Computed values

Crystal & Case & Functional & Remark & Quadrupole interaction constant C_Q of the ⁷¹Ga nucleus [MHz] \\
\hline
amorphous InGaZnO4 & Ga atom (bonded to 4 O; to 5 O without the defect; 2.06 Å from the defect) at an O vacancy (charge +2; the missing O was bonded to 1 In, 1 Ga and 2 Zn; nearest metals Zn at 1.9 Å, Ga at 2.1 Å, Zn at 2.5 Å, In at 3.0 Å and Ga at 3.1 Å) & LAK on r2SCAN geometries & such values missed their lab check; a learned potential made the glass & 32.0 \\
amorphous Ga2O3 & Ga atom (bonded to 4 O; 3.85 Å from the defect) at an O vacancy (charge +2; the missing O was bonded to 3 Ga; nearest metals Ga at 1.9 Å, Ga at 2.1 Å, Ga at 2.3 Å, Ga at 3.0 Å and Ga at 3.1 Å) & LAK on r2SCAN geometries & such values missed their lab check; a learned potential made the glass; includes a lasting rearrangement of the glass & 22.1 \\